DFT results

At the r2SCAN + T-matrix and Boltzmann transport level, substitutional yttrium on the silicon site in 3C-SiC in #216 (neutral charge state with 1 unpaired electron) (remark: this method missed its lab check; leaves out scattering by the defect's spin or reorientation; may not be converged in the phonon mesh) shows a lattice thermal conductivity at 300 K (1e17 defects/cm³) of 500 W/(m K), a lattice thermal conductivity at 300 K (1e18 defects/cm³) of 471 W/(m K), a lattice thermal conductivity at 300 K (1e19 defects/cm³) of 367 W/(m K) and a lattice thermal conductivity at 300 K (1e20 defects/cm³) of 186 W/(m K).
At the PBEsol (partly with r2SCAN force constants) + T-matrix and Boltzmann transport level, substitutional chromium on the indium site in cubic In2O3 (In site with C2 symmetry, neutral charge state, 3 unpaired electrons, defect concentration 1×10²⁰ cm⁻³) (remark: the same calculation in r2SCAN missed its lab check; leaves out scattering by the defect's spin or reorientation; sensitive to a small gap between the defect's levels) shows a lattice thermal conductivity at 300 K (with only the defect's mass change) of 12.5 W/(m K) and a lattice thermal conductivity at 300 K (with only the defect's force-constant change) of 12.5 W/(m K).
At the r2SCAN + T-matrix and Boltzmann transport level, substitutional molybdenum on the aluminum site in wurtzite AlN (q = -1, S = 4/2, without phonon–carrier scattering, orientational average) (remark: this method missed its lab check on dopants that give free carriers; the defect's scattering is probably a little low; leaves out scattering by the defect's spin or reorientation; rough, as an atom is too loosely held to be harmonic) shows a lattice thermal conductivity at 300 K (1e17 defects/cm³) of 342 W/(m K), a lattice thermal conductivity at 300 K (1e18 defects/cm³) of 325 W/(m K), a lattice thermal conductivity at 300 K (1e19 defects/cm³) of 247 W/(m K), a lattice thermal conductivity at 300 K (1e20 defects/cm³) of 103 W/(m K) and a lattice thermal conductivity at 300 K (1e21 defects/cm³) of 25.2 W/(m K).
According to HSE06 (partly with r2SCAN force constants) + T-matrix and Boltzmann transport, substitutional vanadium on the zinc site in wurtzite ZnO (defect conc. 1E20/cm3, q = +1, 2 unpaired e⁻, directional avg., excl. free-carrier scattering) (remark: the same calculation in r2SCAN missed its lab check on dopants that give free carriers; the defect's scattering is probably a little low; leaves out scattering by the defect's spin or reorientation) has a lattice thermal conductivity at 300 K (with only the defect's force-constant change) of 50.0 W/(m K).
At the PBEsol (partly with r2SCAN force constants) + T-matrix and Boltzmann transport level, substitutional hafnium on the gallium site in ZnInGaO4 in #160 (ordered host, 1×10²⁰ defects per cm³ in charge state +1, excluding free-carrier scattering) (remark: the same calculation in r2SCAN missed its lab check on dopants that give free carriers; the defect's scattering is probably a little low; the real, disordered material conducts heat much less well) shows a lattice thermal conductivity at 300 K (along c) of 14.9 W/(m K).
According to r2SCAN + T-matrix and Boltzmann transport, substitutional phosphorus on the silicon site in beta-Si3N4 in #176 (1E20 defects/cm3 of charge -3, P shifted off its lattice site (interstitial-like, adjacent vacancy), no phonon scattering by carriers, direction-averaged) (remark: this method missed its lab check on dopants that give free carriers; the defect's scattering is probably a little low; may not be converged in the phonon mesh; this method makes the pure crystal's conductivity far too high) has a lattice thermal conductivity at 300 K (free paths limited by boundaries to 20 nm) of 15.2 W/(m K), a lattice thermal conductivity at 300 K (free paths limited by boundaries to 100 nm) of 27.3 W/(m K) and a lattice thermal conductivity at 300 K (free paths limited by boundaries to 1000 nm) of 50.2 W/(m K).
At the PBEsol (partly with r2SCAN force constants) + T-matrix and Boltzmann transport level, substitutional cobalt on the gallium site in zinc-blende GaSb (charge state -1, 3 unpaired electrons, free-carrier scattering neglected, defect concentration 1 × 10²⁰ cm⁻³) (remark: the same calculation in r2SCAN missed its lab check on dopants that give free carriers; the defect's scattering is probably a little low; leaves out scattering by the defect's spin or reorientation; the host's gap nearly or wholly closes in this functional) shows a lattice thermal conductivity at 300 K (with only the defect's force-constant change) of 24.1 W/(m K).
At the HSE06 (partly with r2SCAN force constants) + T-matrix and Boltzmann transport level, substitutional chromium on the germanium site in zinc-blende Ge0.5Si0.5 in #216 (ordered model, q = -1, spin moment 3 μB, without phonon-carrier scattering) (remark: the same calculation in r2SCAN missed its lab check on dopants that give free carriers; leaves out scattering by the defect's spin or reorientation; rough, as its electronic state depends on the k-points; the real, disordered material conducts heat much less well; rough, as an atom is too loosely held to be harmonic) shows a lattice thermal conductivity at 300 K (1e17 defects/cm³) of 129 W/(m K), a lattice thermal conductivity at 300 K (1e18 defects/cm³) of 117 W/(m K), a lattice thermal conductivity at 300 K (1e19 defects/cm³) of 74.0 W/(m K), a lattice thermal conductivity at 300 K (1e20 defects/cm³) of 23.9 W/(m K) and a lattice thermal conductivity at 300 K (1e21 defects/cm³) of 5.29 W/(m K).
According to PBEsol (partly with r2SCAN force constants) + T-matrix and Boltzmann transport, substitutional cadmium on the indium site in zinc-blende InAs in #216 ([defect] = 1×10²⁰ cm⁻³, q = -1, ignoring scattering from mobile carriers) (remark: the same calculation in r2SCAN missed its lab check on dopants that give free carriers; the defect's scattering is probably a little low; the host's gap nearly or wholly closes in this functional) has a lattice thermal conductivity at 300 K (with only the defect's force-constant change) of 17.4 W/(m K).
According to HSE06 (partly with r2SCAN force constants) + T-matrix and Boltzmann transport, substitutional magnesium on the tin site in rutile SnO2 in #136 (q = -1, S = 1/2, no electron-phonon scattering, orientational average) (remark: the same calculation in r2SCAN missed its lab check on dopants that give free carriers; the defect's scattering is probably a little low; leaves out scattering by the defect's spin or reorientation; the change in the bonds probably reaches beyond the atoms calculated) has a lattice thermal conductivity at 300 K (1e17 defects/cm³) of 47.7 W/(m K), a lattice thermal conductivity at 300 K (1e18 defects/cm³) of 47.5 W/(m K), a lattice thermal conductivity at 300 K (1e19 defects/cm³) of 45.3 W/(m K), a lattice thermal conductivity at 300 K (1e20 defects/cm³) of 33.3 W/(m K) and a lattice thermal conductivity at 300 K (1e21 defects/cm³) of 13.9 W/(m K).
At the r2SCAN + T-matrix and Boltzmann transport level, substitutional fluorine on the tellurium site in zinc-blende ZnTe (q = +1, F relaxed off-site, no electron–phonon scattering, defect density 1e20 cm⁻³) (remark: this method missed its lab check on dopants that give free carriers) shows a lattice thermal conductivity at 300 K (with only the defect's mass change) of 14.9 W/(m K).
At the HSE06 (partly with r2SCAN force constants) + T-matrix and Boltzmann transport level, W on Ge's site in rutile GeO2 in P42/mnm (charge +1, 1 unpaired electron, no free-carrier scattering, averaged over directions) (remark: the same calculation in r2SCAN missed its lab check on dopants that give free carriers; the defect's scattering is probably a little low; leaves out scattering by the defect's spin or reorientation) shows a lattice thermal conductivity at 300 K (1e17 defects/cm³) of 52.4 W/(m K), a lattice thermal conductivity at 300 K (1e18 defects/cm³) of 52.2 W/(m K), a lattice thermal conductivity at 300 K (1e19 defects/cm³) of 50.2 W/(m K), a lattice thermal conductivity at 300 K (1e20 defects/cm³) of 40.1 W/(m K) and a lattice thermal conductivity at 300 K (1e21 defects/cm³) of 21.1 W/(m K).
At the r2SCAN + T-matrix and Boltzmann transport level, a molybdenum interstitial in zinc-blende BP in #216 (neutral, defect concentration 1 × 10²⁰ cm⁻³) (remark: this method missed its lab check; may not be converged in the phonon mesh; rough, as an atom is too loosely held to be harmonic) shows a lattice thermal conductivity at 300 K (free paths limited by boundaries to 20 nm) of 21.2 W/(m K), a lattice thermal conductivity at 300 K (free paths limited by boundaries to 100 nm) of 36.6 W/(m K) and a lattice thermal conductivity at 300 K (free paths limited by boundaries to 1000 nm) of 47.0 W/(m K).
At the PBEsol (partly with r2SCAN force constants) + T-matrix and Boltzmann transport level, substitutional tellurium in cubic diamond (C) (q = +1, S = 1/2, no scattering by free electrons or holes) (remark: the same calculation in r2SCAN missed its lab check on dopants that give free carriers; leaves out scattering by the defect's spin or reorientation; rough, as it's largely extrapolated to long waves; from a small supercell, whose images affect the defect strongly) shows a lattice thermal conductivity at 300 K (1e21 defects/cm³) of 67.7 W/(m K).
According to r2SCAN + T-matrix and Boltzmann transport, substitutional ruthenium on the gallium site in zinc-blende GaP in #216 (q = +1, without phonon-carrier scattering) (remark: this method missed its lab check on dopants that give free carriers; the defect's scattering is probably a little low) has a lattice thermal conductivity at 300 K (1e17 defects/cm³) of 104 W/(m K), a lattice thermal conductivity at 300 K (1e18 defects/cm³) of 103 W/(m K), a lattice thermal conductivity at 300 K (1e19 defects/cm³) of 100 W/(m K), a lattice thermal conductivity at 300 K (1e20 defects/cm³) of 80.6 W/(m K) and a lattice thermal conductivity at 300 K (1e21 defects/cm³) of 39.7 W/(m K).
According to HSE06 (partly with r2SCAN force constants) + T-matrix and Boltzmann transport, Pt on Al's site in alpha-Al2O3 in R-3c (charge -3, Pt relaxed off the site, no free-carrier scattering, 1e20 defects/cm³) (remark: the same calculation in r2SCAN missed its lab check on dopants that give free carriers; the defect's scattering is probably a little low; may not be converged in the phonon mesh) has a lattice thermal conductivity at 300 K (perpendicular to c) of 19.0 W/(m K) and a lattice thermal conductivity at 300 K (along c) of 19.9 W/(m K).
At the r2SCAN + T-matrix and Boltzmann transport level, Co on Ge's site in diamond-cubic Ge in Fd-3m (neutral, 1 unpaired electron, 1e20 defects/cm³) (remark: this method missed its lab check; leaves out scattering by the defect's spin or reorientation) shows a lattice thermal conductivity at 300 K (free paths limited by boundaries to 20 nm) of 6.59 W/(m K), a lattice thermal conductivity at 300 K (free paths limited by boundaries to 100 nm) of 12.4 W/(m K) and a lattice thermal conductivity at 300 K (free paths limited by boundaries to 1000 nm) of 20.1 W/(m K).